α-cristobalite SiO2(101) with 4.9 single silanols per nm², C atom (bonded to H and 3 C; one of 3 alike) of intact adsorbed La(iPrCp)3, coverage 0.61 per nm² by HSE06 ΔSCF on r²SCAN+rVV10 geometries (remark: not checked against measurements) -> core-level C 1s binding-energy shift (relative to C bonded to H and 3 C in gaseous La(iPrCp)3, a mean over 3 such atoms) -0.45 eV
C-type yttria, calcium on the yttrium site neighboring silicon on the yttrium site (Ca_Y–Si_Y), charge state 0, at the Y site coordinated by 6 O at 2.25–2.33 Å by r²SCAN -> Bader atomic charge at a single Y site (distance to defect centre: 4.8 Å) 2.21 e, Bader atomic charge at a single Y site (distance to defect centre: 5.9 Å) 2.19 e